Computed values

ωB97X-D3(BJ) run on gaseous ZrCpF2⁺, singlet, cation of: (cyclopentadienyl)difluorozirconium finished: shortest Zr–C bond length (central atom to ligand) = 2.426 Å, maximum Zr–C distance (central atom to ligand) = 2.470 Å, distance from central Zr to ligand F = 1.879 Å, Cnt–Zr–F angle (Cnt = cyclopentadienyl centroid) = 119 °, F–Zr–F angle = 116 °
r²SCAN+rVV10 run on the 180° domain wall on (21-30) in wurtzite MgSe, an IDB* with a kink every 2½ cells, whose step moves those kinks, at +3% biaxial strain across the polar axis (remark: not checked against measurements) finished: γ_DW = 69.6 mJ/m², E_a for one-step motion of the whole domain wall, per unit area = 44.0 mJ/m², zero-barrier field for rigid domain-wall motion at 0 K = 14 MV/cm, domain-to-domain polarization change, ΔP = 89.6 μC cm⁻²
PBEsol run on cubic GaP, substitutional Cu on the Ga site (Cu_Ga), in the q = -2 charge state finished: on-site IFC of Cu (isotropic) = 7.4 eV/Å²
LAK on r²SCAN+rVV10 geometries run on 2H-WS2 (space group P63/mmc) with N replacing 2.08% of the S atoms (7.7×10²⁰ cm⁻³), layered bulk, neutral dopants in a periodic supercell, undoped r2SCAN+rVV10 lattice parameters, without SOC (remark: not checked against measurements) finished: energy of the conduction valley at 0.25 of the way from K to H relative to the band edge (undoped host) = 0.164 eV, change on doping in the energy of the conduction valley at 0.25 of the way from K to H relative to the band edge = -0.086 eV